Calculated properties

Q: What does r²SCAN+rVV10 give for the reaction [CO2]H* + RuO4 → [CO2]ORuO2(OH)* at a full inhibitor layer of HCOOH (bound by HCOOH + OH* → CHO2* + H2O; 1.4 per nm²), less one molecule per cell, on methylated amorphous SiO2 (a model of SiOCH), with 2.8 Si-CH3 and 1.4 OH per nm² (1.45 nm² cell) (remark: one patch of a glass that a learned potential made; the slab may have a lower form)?
A: The partial charge of the reacting C atom at the transition state from Bader analysis is 1.72 e and the partial charge of the reacting H atom at the transition state from Bader analysis is 0.35 e.

Task: estimate the r²SCAN+rVV10 result for the reaction Ru(tmm)(CO)3 → Ru(tmm)(CO)2* + CO* (Ru(tmm)(CO)3 = tricarbonyl(trimethylenemethane)ruthenium) at a full inhibitor layer of pyridine (bound by pyridine → pyridine*; 2.5 per nm²) on bare (0001) face of ruthenium (1.57 nm² cell) (remark: the inhibitors move aside, over an unknown barrier).
Answer: partial charge of the reacting C atom at the transition state from Bader analysis 0.74 e

Q: What does r²SCAN+rVV10 give for the reaction Ru(chd)(CO)3 → RuC9H8O3* (in which its C bonds to the surface's O; Ru(chd)(CO)3 = tricarbonyl(1,3-cyclohexadiene)ruthenium) on hydroxylated monoclinic ZrO2(-111) facet bearing 4.5 bridging OH groups per square nanometer (1.33 nm² cell)?
A: The partial charge of the reacting C atom at the transition state from Bader analysis is 0.97 e.

Task: estimate the r²SCAN+rVV10 result for the reaction CoCp2 → C10H9Co* + H* (by C-H scission; CoCp2 = bis(cyclopentadienyl)cobalt) at a full inhibitor layer of acetic acid (bound by AcOH → C2H3O2* + ½ H2; 6.7 per nm²), less one molecule per cell, on bare (111) face of copper (1.48 nm² cell) (remark: the inhibitors move aside, over an unknown barrier).
Answer: partial charge of the reacting C atom at the transition state from Bader analysis -0.23 e and partial charge of the reacting H atom at the transition state from Bader analysis -0.02 e

Task: estimate the r²SCAN+rVV10 result for the reaction Mo(CO)6 → Mo(CO)5* + CO* at a full inhibitor layer of hexafluoroacetylacetone (enol) (bound by Hhfac → C5HO2F6* + ½ H2; 2.6 per nm²) on bare Mo(110) (1.54 nm² cell) (remark: the inhibitors move aside, over an unknown barrier).
Answer: partial charge of the reacting C atom at the transition state from Bader analysis -0.05 e

Q: What does r²SCAN+rVV10 give for the reaction CHO2* → H* + CO2 at a full inhibitor layer of HCOOH (bound by HCOOH → CHO2* + ½ H2; 5.6 per nm²) on pristine TiN(100) (1.78 nm² cell)?
A: The partial charge of the reacting C atom at the transition state from Bader analysis is 2.31 e and the partial charge of the reacting H atom at the transition state from Bader analysis is -0.46 e.

Q: What does r²SCAN+rVV10 give for the reaction SiCl4(g) → SiCl3* + Cl* (dissociative adsorption; SiCl3 goes to the C atom and Cl to the Si atom) at two bonded surface atoms (bare Si and bare C) on 4H-SiC(11-20) with H on all other sites (1.07 nm² cell)?
A: The QTAIM (Bader) charge of the reacting C atom at the transition state is -2.70 e and the QTAIM (Bader) charge of the reacting Cl atom at the transition state is -0.78 e.

Q: What does r²SCAN+rVV10 give for the reaction HCOOH → CHO2* + H* (by C-H scission) on bare W(110) (1.13 nm² cell)?
A: The partial charge of the reacting C atom at the transition state from Bader analysis is 0.80 e and the partial charge of the reacting H atom at the transition state from Bader analysis is -0.12 e.

Q: What does r²SCAN+rVV10 give for the reaction butanal → C4H7O* + H* (by C-H scission) on bare (111) face of platinum (1.07 nm² cell) (remark: its electronic state is in doubt)?
A: The partial charge of the reacting C atom at the transition state from Bader analysis is 0.65 e and the partial charge of the reacting H atom at the transition state from Bader analysis is 0.00 e.

Task: estimate the r²SCAN+rVV10 result for the etch step CH3Cl(g) → CH3 (on 3 Re) + Cl (on 3 Re) (CH3Cl breaking its C-Cl bond) on Re(0001) at zero adsorbate coverage (1.05 nm² cell).
Answer: TS Bader partial charge on the reacting C atom -0.03 e and TS Bader partial charge on the reacting Cl atom -0.47 e

Q: What does r²SCAN+rVV10 give for the reaction Pt(MeCp)Me3 → C9H15Pt* + H* (dissociative adsorption) on Ir(111) surface, no adsorbates or surface termination groups (1.02 nm² cell)?
A: The QTAIM (Bader) charge of the reacting C atom at the transition state is -0.09 e and the QTAIM (Bader) charge of the reacting H atom at the transition state is 0.07 e.

Q: What does r²SCAN+rVV10 give for the reaction Ru(EtCp)2 → C14H17Ru* + H* (by C-H scission; Ru(EtCp)2 = bis(ethylcyclopentadienyl)ruthenium) at a full inhibitor layer of acetic acid (bound by AcOH → C2H3O2* + ½ H2; 6.8 per nm²) on bare (0001) face of cobalt (1.47 nm² cell) (remark: an unconfirmed saddle; the inhibitors move aside, over an unknown barrier)?
A: The partial charge of the reacting C atom at the transition state from Bader analysis is -0.20 e and the partial charge of the reacting H atom at the transition state from Bader analysis is -0.20 e.

Q: What does r²SCAN+rVV10 give for the reaction Me* + H* → CH4 (ligand's removal by adsorbed hydrogen; following CH4 → Me* + H*) on Rh(111) surface, no adsorbates or surface termination groups (0.99 nm² cell) (remark: r2SCAN+rVV10's magnetism here may be an artefact; the reference surface isn't in its lowest form)?
A: The QTAIM (Bader) charge of the reacting C atom at the transition state is -0.16 e and the QTAIM (Bader) charge of the reacting H atom at the transition state is 0.02 e.